(V_O + 2H) defect near the interface of amorphous HfO2 with a WS2 monolayer, 1.1 Å deep in a-HfO2, measured from interface 1 / HSE06+D3(BJ) (remark: one site in one model; the defect moves or rebonds away from this site; a lower structure may be missing; the passivant doesn't stay bonded at the defect; not checked against measurements) / binding energy (positive if bound) relative to 2 separate atoms of interstitial H 5.6 Å into the amorphous HfO2 (Fermi level at the VBM of monolayer WS2): -1.08 eV / binding energy (positive if bound) relative to 2 separate atoms of interstitial H 5.6 Å into the amorphous HfO2 (Fermi level at mid-gap of monolayer WS2): -1.08 eV
HCHO(a) → HCO(a) + H(a) on the Mo(110) surface with a preadsorbed chlorine density of 8.9 atoms/nm², A = 1.12 nm² / rev-vdW-DF2 (remark: not checked against measurements; the layer rearranges into a higher form than its reference, and a lower one may exist) / reaction energy for separately adsorbed reactants and products: -0.16 eV
amorphous HfO2 on amorphous SiO2, O atom (bonded to 3 Hf at 2.04 to 2.11 Å; 3.1 Å from the defect's centre; 2.1 Å into the amorphous HfO2 from the interface) at interstitial H (charge -1; 5.2 Å into the amorphous HfO2 from the interface) in a stack / PBEsol ΔSCF on HSE06 geometries (remark: atoms' shifts narrowly missed their lab check; one small model of the interface; includes a wider rearrangement of the stack) / O 1s core-level shift with respect to the mean binding energy in the interior of a-HfO2 without the defect: -0.25 eV / O 1s core-level shift in the initial-state approximation, relative to the average for atoms inside the amorphous HfO2 in the absence of the defect: -0.31 eV / core-hole screening part of the oxygen 1s XPS peak shift from the mean position inside the defect-free amorphous HfO2 layer: 0.06 eV
reaction Ni(dmap)2* → Ni(CH3N(CH3)CH2C(CH3)O)(dmap)* + H* on Al/Ni-terminated NiAl(110) precovered with 21.9 Ni per nm², 1.64 nm² cell, dmap: 1-dimethylamino-2-propoxide / RPBE//rev-vdW-DF2 (remark: may include the slab's own magnetism) / E_TS − E_IS, with the adsorbed reactant as initial state: 0.89 eV / transition-state energy relative to the gas-phase reactant: 0.38 eV
e⁻ + Pt(OH)(acac) → Pt(OH)⁻ + acac DEA reaction of the free molecule, acac: acetylacetonato / PBE0-D3(BJ)//ωB97X-D3(BJ) (remark: not checked against measurements) / minimum energy thermochemically required for the reaction at 0 K: 1.72 eV
AlH3(N(CH3)3) adsorbed at the mixed Al–Co termination of CoAl(110) in the presence of 3.3 pre-adsorbed CH2CHCH2 per nm², A = 0.91 nm² / optB88-vdW//rev-vdW-DF2 (remark: the same calculation in rev-vdW-DF2 missed its lab check on clean surfaces; it may split as it lands) / change in adsorbate binding energy from the clean surface (positive = weakened, negative = strengthened): 0.63 eV
unsupported single-layer h-BN containing one N monovacancy (V_N) with a single F atom on it, penetration transition state, optimized defect has two distinct faces, one denoted upper / RPBE-D3(0) on r²SCAN+rVV10 geometries / maximum magnitude of an atomic moment opposed to the main moment, PAW-sphere integrated: 0.36 Bohr magnetons / largest per-atom magnetic moment, absolute size within its PAW sphere: 0.36 Bohr magnetons
beta-PbF2 (111), reaction Pb* + CO(g) → Pb(CO)* at a top Pb atom (originally bonded to 7 F), cell area 1.35 nm² / rev-vdW-DF2//r²SCAN+rVV10 (remark: not checked against measurements; a state may be metastable) / reaction energy of the ligand uptake step: 1.60 eV
cubic C [Fd-3m], H_i at the core of the undissociated 60° dislocation, Burgers vector 1/2⟨110⟩, line along ⟨110⟩, glide plane (111), core structure: glide set, with a 5/7 ring and its core atoms paired along the line, one defect per 10.1 Å of line / HSE06 on r²SCAN geometries (remark: the same calculation in r2SCAN missed its lab check in Si) / defect–dislocation binding energy for q = 0, positive for attraction: 4.14 eV / defect–dislocation binding energy for q = +1, positive for attraction: 3.18 eV / defect–dislocation binding energy for q = -1, positive for attraction: 5.09 eV
amorphous InGaZnO4 (cooled at 270 K/ps), O atom (bonded to 1 In, 1 Ga and 2 Zn; to 1 In, 1 Ga and 1 Zn without the defect; 2.52 Å from the defect) at an O vacancy with one H 3.0 Å away (charge -1; as H on metal; the missing O was bonded to 1 In, 1 Ga and 1 Zn; the metals nearest to the vacant site are Zn at 1.6 Å, In at 2.0 Å, Ga at 2.5 Å, Zn at 3.1 Å and Zn at 3.5 Å) / LAK on r²SCAN geometries (remark: such values missed their lab check; a learned potential made the glass; it may ionize in a larger cell; metals trap two of the electrons, and in HSE06 such forms are almost never as stable as charge +1; includes a lasting rearrangement of the glass) / NQCC C_Q for ¹⁷O: -2.00 MHz
Si dangling bond with threefold C back-bonding near the nitrided SiO2/4H-SiC interfaces on the polar c-plane faces, 0.7 Å into the 4H-SiC from interface 1, the Si face, (0001), of 4H-SiC against nitrided SiO2, total charge 0, reaction: Si-H + HCl → Si-Cl + H2 / r²SCAN (remark: one path at one site in one model; the products have a lower arrangement; not checked against measurements) / activation energy for the reverse reaction, E_a,r: 1.18 eV / energy difference between final and initial states, E_f − E_i: -0.09 eV
polar orthorhombic (Pca21) Hf0.5Zr0.5O2 with Pr on 18.8% of the cation sites and compensating vacancies on 4.69% of the O sites, stress-free, one quasi-random Hf13Zr13Pr6O61 cell / r²SCAN+rVV10 (remark: the polar phase is strongly distorted) / effective coordination number of Pr: 7.3 / mean Pr bond length: 2.401 Å / effective coordination number of Hf: 6.5 / mean Hf bond length: 2.129 Å / effective coordination number of Zr: 6.4 / mean Zr bond length: 2.141 Å
hexagonal GeO2, Ti-for-Ge substitution (Ti_Ge), charge +1, spin 1/2, about C1 symmetry, nucleus: Ti with 4 O at 1.76 to 1.99 Å, part of the defect, 1.99 Å from the atom with the most spin / DD-PBE0 on HSE06 geometries (remark: transition-metal guests' couplings missed their lab check; a lower, rearranged state exists; much of the isotropic part may be the PAW potential's error; the orbital term is left out, and may be large) / isotropic hyperfine parameter a for ⁴⁷Ti: 7.32 MHz
amorphous form of Ga2O3, O atom (bonded to 4 Ga at 1.85 to 2.16 Å), pristine, quenched model 6 / HSE06 on r²SCAN geometries (remark: such values missed their lab check; a learned potential made the glass) / NQCC C_Q for ¹⁷O: 2.11 MHz
amorphous Ga-Zn mixed oxide with a molar Ga-to-Zn ratio of 1:1, O atom (bonded to 1 Ga and 2 Zn; 3.53 Å from the defect) at an O vacancy (charge 0; the missing O was bonded to 2 Ga and 2 Zn; nearest metals Ga at 1.2 Å, Ga at 1.6 Å, Zn at 2.4 Å, Zn at 2.4 Å and Zn at 3.4 Å) / r²SCAN (remark: not checked against measurements; a learned potential made the glass; with the core hole its sign may differ) / initial-state O 1s binding energy relative to the average for oxygen in the defect-free film: -0.01 eV / initial-state O 1s core-level binding energy shift relative to the same atom in the defect-free structure: 0.00 eV
SiH adlayer on the Rh(100) surface, A = 1.16 nm² / optB88-vdW//rev-vdW-DF2 / integral formation energy per adsorbate at 0.9 nm⁻², SiH4(g)/H2(g) references: -2.41 eV / integral formation energy per adsorbate at 5.2 nm⁻², SiH4(g)/H2(g) references: -2.51 eV / integral formation energy per adsorbate at 7.7 nm⁻², SiH4(g)/H2(g) references: -2.46 eV / integral formation energy per adsorbate at 10.3 nm⁻², SiH4(g)/H2(g) references: -2.26 eV / integral formation energy per adsorbate at 12.0 nm⁻², SiH4(g)/H2(g) references: -2.03 eV / integral formation energy per adsorbate at 13.8 nm⁻², SiH4(g)/H2(g) references: -1.79 eV
gaseous TaOCl, name: chlorooxotantalum / G0W0@ωB97X-D3(BJ)//ωB97X-D3(BJ) (remark: not checked against measurements; a ground state's spin is unsure; spin-contaminated; lacks the spin-orbit correction) / binding energy of the occupied level numbered 1 from the HOMO, degenerate sets counted once: 8.2 eV / binding energy of the occupied level numbered 2 from the HOMO, degenerate sets counted once: 12.0 eV / binding energy of the occupied level numbered 3 from the HOMO, degenerate sets counted once: 12.6 eV / binding energy of the occupied level numbered 4 from the HOMO, degenerate sets counted once: 12.8 eV / binding energy of the occupied level numbered 5 from the HOMO, degenerate sets counted once: 13.3 eV / binding energy of the occupied level numbered 6 from the HOMO, degenerate sets counted once: 14.0 eV
Ru on the W site at the coincidence interface between tetragonal WSi2(110) and Ti-terminated TiN(111), solute coverage 1 atom per 0.71 nm², 4:9 coincidence cell, 0.2° rotation, TiN strained 1.2% and 0.4% / GGA-PBEsol (remark: the same calculation in r2SCAN missed its lab check; an idealized interface, with no sites tried inside the TiN; the conductor would break within itself first) / change in Griffith work of interfacial separation per solute atom (Rice-Wang, negative if embrittling), solute on the TiN fracture surface: 2.37 eV
H-covered Ge(100)-p(2×1) with all dimers doubly occupied (one H per dimer Ge), F atom (in F2N; bonded to N; one of 2 alike) of reacted NF3 (split into F2N (on Ge) and F (on Ge)), surface coverage 0.78 nm⁻² / HSE06 ΔSCF on r²SCAN+rVV10 geometries (remark: other products may be lower; less sure, as electrons probably drifted into a level that the hole pulls down) / F 1s binding energy (referenced to the vacuum level of the adsorbate-free surface, calibrated to one measured line): 690.31 eV
amorphous form of In2O3, O atom (neighbours In at 2.04 Å (which has 4 O), In at 2.07 Å (5 O), In at 2.13 Å (5 O); 2.83 Å from the defect) at an O vacancy (charge +2; the missing O was bonded to 3 In; nearest metals In at 2.3 Å, In at 2.4 Å, In at 3.3 Å, In at 3.4 Å and In at 4.0 Å) / r²SCAN with a full core hole (remark: such values missed their lab check; a learned potential made the glass; includes a lasting rearrangement of the glass) / change in oxygen K-edge X-ray absorption onset energy from that of the same atom without the defect: 0.24 eV / shift of the intensity-weighted mean energy of the O K-edge absorption vs. the same atom with the defect absent: -0.23 eV
orthorhombic PbZrO3, Ru-for-Zr substitution (Ru_Zr) / r²SCAN with HSE06 band edges (remark: less sure for a partly filled d or f shell; the host's gap is unsure) / (+1/0) level relative to the valence band maximum: 1.73 eV / (+1/0) level's depth below the conduction band minimum: 2.12 eV / (0/-1) level relative to the valence band maximum: 2.29 eV / (0/-1) level's depth below the conduction band minimum: 1.56 eV / (-1/-2) level relative to the valence band maximum: 2.74 eV / (-1/-2) level's depth below the conduction band minimum: 1.11 eV
zinc-blende GaAs, N-for-As substitution paired with a vacancy on the As sublattice (N_As–V_As), total spin moment of 0 μB in the +1 charge state and 1 μB in the 0 charge state / HISS (remark: one charge is never the lowest (negative U); this method missed its lab check) / (+1/0) level relative to the valence band maximum: 1.02 eV / (+1/0) level's depth below the conduction band minimum: 0.70 eV
BN, B recoil, h-BN structure, bonded to 3 N, 192-atom cell, 0 K, r2SCAN+rVV10 lattice parameters, PKA direction [1 -0.49 -0.51 -0.02] in four-index notation, 31° off-bond, 0.1 Å impact parameter on the B atom 2.5 Å ahead / r²SCAN molecular dynamics (remark: not checked against measurements) / E_stored (relaxed defects, E_PKA = 67.5 eV): 14.57 eV / E_stored (relaxed defects, E_PKA = 74 eV): 10.13 eV
gaseous Te(NH2)(NEt2)⁻, doublet, anion of: amido(diethylamido)tellurium / ωB97X-D3(BJ) / shortest centre–ligand Te–N bond distance: 2.212 Å / longest centre–ligand distance r_max(Te–N): 2.251 Å / N-Te-N bond angle: 150 degrees